DFT results

Within DD-RSH-CAM, interstitial N in zinc-blende CdS (space group F-43m) is found to have a N–S nearest-neighbour bond length for charge +3 of 1.45 angstrom, a N–S nearest-neighbour bond length for charge +1 of 1.55 angstrom and a N–S nearest-neighbour bond length for charge 0 of 1.66 angstrom.